Task: estimate the r²SCAN result for Ni2AlZr2N5 (R3m).
Answer: crystallographic density D_x 5.70 g/cc, energy above the convex hull of competing phases 179 meV per atom, cohesive energy E_c 5.81 eV atom⁻¹ and Fermi-level density of states 0.09 per eV per atom

Q: What does r²SCAN give for the (101) surface of CoIr (I41/amd)?
A: The E_surf is 2.47 J/m^2.